unsupported (100) slab of rutile TiO2 (space group P42/mnm) containing 6 cation layers, double-sided adsorption, 5 HF per side per (2×2) cell of 54 Å²; PBEsol on r2SCAN+rVV10 geometries (remark: not checked against measurements; some molecules are loosely bound and turn easily; sensitive to the arrangement of H); absolute difference in E_vac between the top and bottom surfaces: 0.01 eV
a free-standing (010) film of 6 cation layers cut from monoclinic (P21/c) Hf0.5Zr0.5O2, Hf and Zr in alternate planes, with 1 × (3 O replaced by 2 N) on each face per 27 Å² cell; HSE06 on r2SCAN+rVV10 geometries (remark: not checked against measurements); absolute difference in E_vac between the top and bottom surfaces: 0.10 eV; ionisation potential shift relative to the clean slab (measured from the bulk valence band maximum, averaged over the two faces): -2.14 eV